First-principles data

Calculations on Pt2Co5Rh3Ni6 (C2) with DFT (r2SCAN) yield a net spin moment of 1.13 μB/atom.
With DFT (PBEsol), we obtain for Ge substituting for Ga in ScGaAl (P-6m2) (1 in 12) a DOS within ~0.4 eV of EF of 0.364 states/eV per atom.